{"formula": "Sc at the (11-21)[1-100] symmetric tilt grain boundary of hcp Ru", "case": "one solute atom per 0.84 nm²", "xc": "PBEsol", "remark": "only its sign in r2SCAN was checked against measurements", "Rice-Wang change in the work of separation per solute atom (negative if embrittling) (solute at its most stable site on either fracture surface) [eV]": -1.81}
{"formula": "non-crystalline In–Ga–Zn oxide with [In]:[Ga]:[Zn] = 5:1:6", "case": "Zn atom (bonded to 4 O at 1.96 to 2.05 Å), defect-free, quenched sample 3", "xc": "r2SCAN with semicore states", "remark": "such values missed their lab check; a learned potential made the glass", "quadrupole coupling C_Q of ⁶⁷Zn [MHz]": 12.8}
{"formula": "N-doped amorphous In-Zn-O (one N_O, In:Zn = 1:3)", "xc": "DD-PBE0", "remark": "a learned potential made the glass; not checked against measurements, and a related check on crystals missed", "standard deviation over sites of the transition level (+1/-1) [eV]": 0.32, "standard deviation over sites of the transition level above valence band (+1/-1) [eV]": 0.34}
{"formula": "WC", "sg": "P-6m2", "case": "dissolved Si, rich limits set by the pure elements or spontaneous vacancies, ignoring other compounds", "xc": "PBEsol on r2SCAN geometries", "remark": "the same calculation in r2SCAN missed its lab check", "equilibrium activation energy of diffusion by W vacancies, from its most stable site (W-rich) [eV]": 10.77, "equilibrium activation energy of diffusion by C vacancies, from its most stable site (W-rich) [eV]": 5.27, "equilibrium activation energy of diffusion by W vacancies, from its most stable site (C-rich) [eV]": 9.29, "equilibrium activation energy of diffusion by C vacancies, from its most stable site (C-rich) [eV]": 5.76}
{"formula": "amorphous Al2O3 surface bearing 7.2 OH groups per nm²", "case": "reaction O-[C3H9Si]* + MoOF4 → O-MoOF3* + [C3H9Si]F at a full inhibitor layer of (dimethylamino)trimethylsilane (bound by SiMe3(NMe2) + H* → SiC3H9* + C2H7N; 2.7 per nm²), less one molecule per cell,, 1.11 nm² cell", "xc": "r2SCAN+rVV10", "remark": "an unconfirmed saddle; one patch of a glass that a learned potential made; the slab has a lower form", "Bader charge of the reacting O atom at the transition state [e]": -1.37, "Bader charge of the reacting Si atom at the transition state [e]": 3.02, "Bader charge of the reacting Mo atom at the transition state [e]": 3.00, "Bader charge of the reacting F atom at the transition state [e]": -0.82}
{"formula": "antiparallel PtSe2/GaSe heterobilayer with AbbA CbA stacking (PtSe2 on top)", "case": "sites lettered from the bottom, anions in capitals, strained to a common lattice", "xc": "optB86b-vdW", "remark": "not checked against measurements", "valence band maximum relative to the vacuum above [eV]": -5.571, "conduction band minimum relative to the vacuum above [eV]": -4.491}
{"formula": "aqueous reaction HF + H15FSi10 (SMILES F[Si]12[SiH2][SiH]3[SiH2][SiH]([SiH2][SiH]([SiH2]3)[SiH2]1)[SiH2]2) → H16F2Si10 (SMILES F[Si]1(F)[SiH2][SiH]2[SiH2][SiH]([SiH3])[SiH2][SiH]([SiH2]2)[SiH2]1)", "case": "undissociated molecules at 1 mol/L in pure water, no explicit solvent", "xc": "DLPNO-CCSD(T)/CBS//B3LYP-D4 plus ωB97M-V/SMD solvation", "remark": "checked against only a few measurements; the continuum hydrates HF too weakly", "Gibbs energy of reaction at 25 °C [kJ/mol]": -80.1}
{"formula": "aqueous cleavage of the Si-N bond of Si(NH2)3-N(SiH3)2 (a cluster model of silicon nitride) by acetic acid", "case": "3 further explicit waters, etchant at 1 mol/L, associative path", "xc": "ωB97M-V/C-PCM//B3LYP-D4", "remark": "this method missed its lab check; probably overstates the barrier, as another protonated group would leave first; ωB97M-V's Si-N barriers are far below those from measured etch rates", "Gibbs energy barrier at 25 °C (largest rise from the reactants or any minimum reached first) [kJ/mol]": 98.3, "log10 of the Eyring rate per bond in s⁻¹ (25 °C, 1 mol/L of etchant)": -4.4}